When self-trapped holes (a peroxide at charge +2) in amorphous InGaZnO4 of low density (5.53 g/cm³) (on atoms within a few Å of an O site at the top of the valence band, originally bonded to Ga at 1.83 Å, Zn at 1.90 Å, Zn at 1.91 Å) is calculated with r2SCAN (remark: a learned potential made the glass; not checked against measurements, and a related check on crystals missed; a single hole may be bound too weakly; one site in one model; the holes would rather be in the valence band), the effective two-electron correlation energy (U_eff) is 0.56 eV.